## TiTaCu2 in P-6m2
PBEsol results
B_0: 151 GPa

## TiAlGe in P-62m
PET-OMat-S (machine-learned potential) results
B_0: 111 GPa

## ordered Sn0.5Ge1.5C in P3m1
HSE06 results
B_0: 109 GPa

## Ti3Ge in Pm-3m
PBEsol results
B_0: 135 GPa

## TiTaCuC in R3m
PET-MAD-S 1.6 (machine-learned potential) results
B_0: 160 GPa

## BaBe2PAs in I4mm
SevenNet-0 (machine-learned potential) results
remark: doubtful: it relaxed to a cell whose proportions differ from the given one's by over 8%
B_0: 62 GPa

## FrAg3S2 in P-3m1
PBEsol results
B_0: 13 GPa

## PdAuAgIn in I-4m2
HISS results
B_0: 125 GPa

## ordered CdS0.2Te0.2Se0.6 in P1
Stillinger-Weber (force field) results
B_0: 53 GPa

## Y6Sb3AsSe2 in C2
PET-OMat-S (machine-learned potential) results
B_0: 65 GPa

## TaNb6Au in Pm-3
PBEsol results
B_0: 195 GPa

## Zr2NiAg in Fm-3m
PBEsol results
B_0: 136 GPa

## ordered PtGeTe0.25S0.75 in R3
PET-MAD-S 1.6 (machine-learned potential) results
B_0: 135 GPa

## Ti2V3Fe in R-3m
PBEsol results
B_0: 186 GPa

## CdSnBiSb in I212121
PET-OMAD-S (machine-learned potential) results
B_0: 38 GPa

## BaSr2SnC in P4/mmm
MACE-MPA-0 (machine-learned potential) results
remark: doubtful: it relaxed to a cell whose proportions differ from the given one's by over 8%
B_0: 25 GPa

## ordered BaSi0.5Ge0.5Se3 in C2
HISS results
B_0: 26 GPa

## Li2H4O2BrI in Pmm2
PBEsol results
B_0: 25 GPa

## Mg3Y3AgSi2 in P-62m
PET-OMat-S (machine-learned potential) results
B_0: 69 GPa

## VTlF3 in Pm-3m
PBEsol results
B_0: 83 GPa

## TiAg2 in P6/mmm
PET-OMAD-S (machine-learned potential) results
B_0: 119 GPa

## Sr3Li in Pm-3m
PBEsol results
B_0: 12 GPa

## BeCd4Se3Te2 in Imm2
PBEsol results
B_0: 51 GPa

## LuInTa2O8 in Cm
SevenNet-0 (machine-learned potential) results
B_0: 151 GPa

## MgCuIn in F-43m
LDA results
B_0: 71 GPa

## AlP in Cmc21
PET-OMAD-S (machine-learned potential) results
B_0: 82 GPa
experiment: AlP (F-43m): bulk modulus = 95 GPa

## NaLiTe in P4/nmm
LDA results
B_0: 28 GPa

## ZrNb2ReS8 in P3m1
rVV10 results
B_0: 51 GPa

## ordered NaCaAs0.25P0.75 in P-43m
PBEsol results
B_0: 39 GPa

## ordered TiPtSi0.5Ge0.5 in P-4m2
r2SCAN results
B_0: 174 GPa

## PbAl2ZrO6 in P-3m1
MACE-MPA-0 (machine-learned potential) results
B_0: 135 GPa

## Rh in Fm-3m
PBEsol results
B_0: 297 GPa
experiment: bulk modulus = 264.78 GPa (298 K)